Simulation summary

K3LaTb2S6 (#12) / MACE-MPA-0 (machine-learned potential) / G_Hill: 24.20 GPa / Young's modulus (Voigt–Reuss–Hill average): 59.94 GPa / highest phonon frequency at q = 0 for the cell used in the calculation: 251.1 cm-1 / ΔE_mix vs. R-3m KTbS2 and R-3m KLaS2: 3.379 meV per atom / ν (Hill average): 0.238 / polycrystalline longitudinal sound velocity: 4.274 km/s
Pt10InSn (#12) / PET-MAD-S 1.6 (machine-learned potential) / G_Hill: 43.18 GPa / Young's modulus (Voigt–Reuss–Hill average): 120.6 GPa / highest phonon frequency at q = 0 for the cell used in the calculation: 179.1 cm-1 / ΔE_mix vs. C2/m Pt5In and C2/m Pt5Sn: 0.965 meV per atom / ν (Hill average): 0.397 / polycrystalline longitudinal sound velocity: 3.653 km/s
NbPt3 (#194) / PET-OMat-S (machine-learned potential) / G_Hill: 93.43 GPa / Young's modulus (Voigt–Reuss–Hill average): 247.8 GPa / elastic stiffness c11: 385.0 GPa / elastic stiffness c12: 172.9 GPa / elastic stiffness c13: 160.2 GPa / elastic stiffness c33: 378.7 GPa
CuGa2AsTe2 (I-4m2) / DFT (PBEsol) / G_Hill: 29.45 GPa / Young's modulus (Voigt–Reuss–Hill average): 75.82 GPa / elastic stiffness c11: 101.6 GPa / elastic stiffness c12: 30.06 GPa / elastic stiffness c13: 46.11 GPa / elastic stiffness c33: 86.53 GPa
La2AsTe (#123) / SevenNet-0 (machine-learned potential) / G_Hill: 20.74 GPa / Young's modulus (Voigt–Reuss–Hill average): 55.36 GPa / elastic stiffness c11: 86.11 GPa / elastic stiffness c12: 62.99 GPa / elastic stiffness c13: 19.41 GPa / elastic stiffness c33: 127.2 GPa
InGa2NAs2 (#44) / PET-OMAD-S (machine-learned potential) / G_Hill: 38.18 GPa / Young's modulus (Voigt–Reuss–Hill average): 99.04 GPa / ν (Hill average): 0.297 / empirically estimated Vickers hardness: 5.765 GPa / polycrystalline longitudinal sound velocity: 4.772 km/s / shear sound speed (polycrystalline): 2.564 km/s
ZrTaSn2S8 (C2/m) / PET-MAD-S 1.6 (machine-learned potential) / G_Hill: 25.61 GPa / Young's modulus (Voigt–Reuss–Hill average): 63.45 GPa / ν (Hill average): 0.239 / polycrystalline longitudinal sound velocity: 4.080 km/s / shear sound speed (polycrystalline): 2.391 km/s / θD from elastic constants: 274.9 K
HfFe5 (Cmmm) / SevenNet-0 (machine-learned potential) (remark: doubtful: it relaxed to a cell whose proportions differ from the given one's by over 8%) / G_Hill: 25.69 GPa / Young's modulus (Voigt–Reuss–Hill average): 72.40 GPa / ν (Hill average): 0.409 / polycrystalline longitudinal sound velocity: 4.124 km/s / shear sound speed (polycrystalline): 1.616 km/s / θD from elastic constants: 232.7 K